DFT results

Q: What does DFT-HSE06 give for Si on C's site next to vanadium (V, which isn't a vacancy) on Si's site in 4H-SiC (P63mc) (4H polytype, charge -1, spin 1, on the quasi-cubic site of C and the quasi-cubic site of Si, about C3v symmetry, nucleus: Si with 3 Si at 2.17 to 2.18 Å and 1 V at 2.28 Å, part of the defect, 2.28 Å from the atom with the most spin) (remark: the isotropic part lacks core polarization)?
A: The Si-29 contact hyperfine constant is 39.0 MHz and the anisotropic ²⁹Si hyperfine constant b (A∥ = a + 2b) is -0.33 MHz.